{"compound": "tetragonal tungstia (WO3)", "space_group": "P-421m", "system": "-0.8% [001] uniaxial strain", "method": "HSE", "remark": "doubtful", "hole mass (harmonic mean over directions) [m_e]": 1.603}
{"compound": "tetragonal ZnAg2Ba2O2Te2", "space_group": "I4/mmm", "method": "r²SCAN", "hole mass (harmonic mean over directions) [m_e]": 0.273}